compound & case & theory & shortest interfacial O–Ir bond, adsorbate O to surface Ir [angstrom] & r(O–O) within the adsorbate [angstrom] \\
\hline
O$_{2}$(ads) on CH$_{2}$CHCH$_{2}$-precovered Ir(211) with a CH$_{2}$CHCH$_{2}$ areal density of 1.8 × 10^14 cm⁻² & surface cell area 1.09 nm² & rev-vdW-DF2 & 1.94 & 1.44 \\